Simulation summary

filled skutterudite LaRu₄Sb₁₂, r2SCAN-optimized geometry; r²SCAN + Boltzmann transport with a constant mean free path (remark: this method missed its lab check); apparent carrier density from the size of the mean Hall coefficient at 295 K: 0.398 ×10²² cm⁻³; Hall mobility at 295 K per nm of mean free path: 4.16 cm²/(V s)